| crystal | symmetry | functional | result |
|---|---|---|---|
| LiSi8 | Imm2, No. 44 | r2SCAN | highest Γ-point phonon frequency without LO–TO splitting 489 cm^-1; minimum optical vibrational frequency 118 cm^-1; root-mean-square vibrational frequency 330 cm^-1 |
| BaBiN | Pmmn, No. 59 | r2SCAN+rVV10 | highest Γ-point phonon frequency without LO–TO splitting 399 cm^-1 |
| LiGeCl3 | R3c, No. 161 | r2SCAN | highest Γ-point phonon frequency without LO–TO splitting 272 cm^-1; frequency of the most intense Raman mode in the 120–400 cm⁻¹ range 149 cm^-1; dS/dΩ of the strongest Raman line within 120–400 cm⁻¹ 465.0 10⁻⁹ per cm and steradian; total Raman efficiency S_tot in the 120–400 cm⁻¹ window without LO lines 1582.6 10⁻⁹ per cm and steradian; peak area of the strongest Raman mode in the 120–400 cm⁻¹ region normalized to the area of the entire spectrum 9 % |
| Li2CoRhO4 | R-3m, No. 166 | r2SCAN+rVV10 | highest Γ-point phonon frequency without LO–TO splitting 628 cm^-1; frequency ω of the phonon with the highest infrared intensity 503 cm^-1; strongest IR peak intensity normalized to the sum of all IR intensities 57 %; integrated molar absorption coefficient of the strongest IR line 2923 km/mol per formula unit; total IR intensity per unit volume 75.01 km/mol per Å³ |
| rubidium dichloroiodide (RbICl2) | R-3m, No. 166 | r2SCAN+rVV10 | highest Γ-point phonon frequency without LO–TO splitting 265 cm^-1; frequency of the most intense Raman mode in the 120–400 cm⁻¹ range 265 cm^-1; dS/dΩ of the strongest Raman line within 120–400 cm⁻¹ 732.3 10⁻⁹ per cm and steradian; total Raman efficiency S_tot in the 120–400 cm⁻¹ window without LO lines 732.3 10⁻⁹ per cm and steradian; peak area of the strongest Raman mode in the 120–400 cm⁻¹ region normalized to the area of the entire spectrum 34 % |
| K2BrClF2 | I4mm, No. 107 | r2SCAN+rVV10 | highest Γ-point phonon frequency without LO–TO splitting 345 cm^-1; frequency of the most intense Raman mode in the 120–400 cm⁻¹ range 345 cm^-1; dS/dΩ of the strongest Raman line within 120–400 cm⁻¹ 741.8 10⁻⁹ per cm and steradian; total Raman efficiency S_tot in the 120–400 cm⁻¹ window without LO lines 1036.4 10⁻⁹ per cm and steradian; peak area of the strongest Raman mode in the 120–400 cm⁻¹ region normalized to the area of the entire spectrum 61 % |
| CaRh2P2 | I4/mmm, No. 139 | r2SCAN | highest Γ-point phonon frequency without LO–TO splitting 400 cm^-1; minimum optical vibrational frequency 90 cm^-1; root-mean-square vibrational frequency 224 cm^-1 |
| Bi3SCl7 | P3m1, No. 156 | r2SCAN+rVV10 | highest Γ-point phonon frequency without LO–TO splitting 270 cm^-1; dS/dΩ of the strongest Raman line within 120–400 cm⁻¹ 312.9 10⁻⁹ per cm and steradian; total Raman efficiency S_tot in the 120–400 cm⁻¹ window without LO lines 967.8 10⁻⁹ per cm and steradian; peak area of the strongest Raman mode in the 120–400 cm⁻¹ region normalized to the area of the entire spectrum 17 % |